Calculated properties

When Ni2GeS4 in Fd-3m is calculated with DFT (PBEsol), the heat of formation is -0.35 eV/atom.